Simulation summary

## SiI2/Cu(111)
optB88-vdW//rev-vdW-DF2 results
remark: the same calculation in rev-vdW-DF2 missed its lab check on binding energies; some starts fell apart, so it may be short-lived
Gibbs adsorption energy within the harmonic approximation at 200 °C and 10 Pa: -0.90 eV
Gibbs adsorption energy within the harmonic approximation at 300 °C and 10 Pa: -0.64 eV
Gibbs adsorption energy within the harmonic approximation at 400 °C and 10 Pa: -0.38 eV

## amorphous 2:1:1 indium-gallium-zinc oxide, O atom (bonded to 2 In and 2 Zn; 3.98 Å from the defect) at interstitial H (charge -1; as a hydroxyl; nearest metals In at 2.5 Å, In at 2.7 Å, Zn at 2.8 Å, Zn at 2.8 Å and In at 2.9 Å)
LAK on r2SCAN geometries results
remark: such values missed their lab check; a learned potential made the glass; the structure isn't a minimum in HSE06; metals trap two of the electrons, and in HSE06 such forms are almost never as stable as charge +1; includes a lasting rearrangement of the glass
C_Q(¹⁷O): 1.42 MHz

## gas-phase reaction YCl3(NMe3) → YCl3 + NMe3
a collision-limit estimate on ωB97M-V//PBE0-D3(BJ) results
remark: not checked against measurements
upper bound on log10(k∞/s⁻¹) at 200 °C: 0.0
upper bound on log10(k∞/s⁻¹) at 300 °C: 3.2
upper bound on log10(k∞/s⁻¹) at 400 °C: 5.5

## amorphous 1:1:4 indium-gallium-zinc oxide, Zn atom (with a share of the trapped electrons; neighbours O at 1.91, 1.92, 1.97 and 2.17 Å; nearest metal Zn at 2.74 Å; 2.82 Å from the defect) at an O vacancy (charge 0; the missing O was bonded to 4 Zn; nearest metals Zn at 1.5 Å, Zn at 1.8 Å, Zn at 1.9 Å, Zn at 2.8 Å and Zn at 3.3 Å)
r2SCAN results
remark: not checked against measurements; a learned potential made the glass; with the core hole its sign may differ
Zn 1s BE shift (initial state only) vs. mean Zn BE of the defect-free film: 0.31 eV
initial-state zinc 1s core-electron binding energy minus that of the same atom without the defect: 0.52 eV

## BN in F-43m, interstitial Ta
r2SCAN results
remark: the guest may have taken a host atom's site; may be far off, from a poor partition
Q_Bader(Ta), q = +5: 2.59 e
Q_Bader(Ta), q = +4: 2.22 e

## gas-phase reaction ZrCl3Br → ZrCl2Br + Cl
CCSD(T)//PBE0-D3(BJ) results
remark: not checked against measurements
bond dissociation energy at 298 K (as an enthalpy): 469.1 kJ/mol

## alpha-alumina in R-3c, La substituting for Al (LaAl), charge state +2, total spin 1, approximate point group C1
DD-PBE0 on HSE06 geometries results
N↑ − N↓ summed over all Al atoms: -0.04 electrons
N↑ − N↓ summed over all La atoms: 0.04 electrons
N↑ − N↓ summed over all O atoms: 1.99 electrons

## amorphous 1:3:6 indium-gallium-zinc oxide, O atom (bonded to 1 Ga and 3 Zn; 3.77 Å from the defect) at an O vacancy holding two H (charge +2; as one H on metal and a hydroxyl; the missing O was bonded to 1 Ga and 3 Zn; nearest metals Ga at 1.7 Å, Zn at 2.0 Å, Zn at 2.1 Å, Zn at 2.4 Å and Ga at 3.3 Å)
LAK on r2SCAN geometries results
remark: such values missed their lab check; a learned potential made the glass; includes a lasting rearrangement of the glass
C_Q(¹⁷O): 4.02 MHz

## OH-terminated a-WO3 (4.1 OH/nm²) as a model for tungsten native oxide, reaction O-H* + SiMe2(NMe2)2 → O-SiMe2(NMe2)* + HNMe2 (with further changes of bonds; SiMe2(NMe2)2 = bis(dimethylamino)dimethylsilane), 1.46 nm² periodic slab model
rev-vdW-DF2//r2SCAN+rVV10 results
remark: r2SCAN+rVV10 missed its lab check on barriers; a lower path may exist; one patch of a glass that a learned potential made; other bonds change too; the saddle may be that of another motion
ΔE‡ relative to the separated reactants: -1.15 eV
largest barrier from a minimum on the path itself: 0.30 eV

## CH3C(C)CH2/Ir(111)
rev-vdW-DF2 results
net adsorbate charge (Bader partitioning of the electron density): -0.36 e
ΔΦ upon adsorption (1 adsorbate per 1.03 nm²): -0.66 eV
highest harmonic wavenumber of the adsorbate: 3022 cm⁻¹

## protonolysis reaction IrF6 + HN(CH3)2 → Ir(N(CH3)2)F5 + HF in the gas phase
ωB97M-V//ωB97X-D3(BJ) results
remark: this method missed its lab check on transition metals' reaction enthalpies; spin-contaminated; strong spin-orbit coupling is left out
enthalpy of reaction at 298 K: -191.8 kJ/mol
ΔG_rxn (100 °C, 1 bar): -188.3 kJ/mol
ΔG_rxn (200 °C, 1 bar): -187.4 kJ/mol
ΔG_rxn (300 °C, 1 bar): -186.7 kJ/mol
ΔG_rxn (400 °C, 1 bar): -186.1 kJ/mol

## non-crystalline InGaZnO4, O atom (neighbours Ga at 1.89 Å (which has 4 O), In at 2.12 Å (6 O), Zn at 2.17 Å (4 O), In at 2.19 Å (5 O); 2.78 Å from the defect) at an O vacancy (charge 0; the missing O was bonded to 1 In, 1 Ga and 2 Zn; nearest metals In at 1.7 Å, Zn at 1.9 Å, Zn at 2.1 Å, Ga at 2.6 Å and In at 3.3 Å)
r2SCAN results
remark: such values missed their lab check; a learned potential made the glass
C_Q(¹⁷O): -2.86 MHz
EFG asymmetry parameter η: 0.24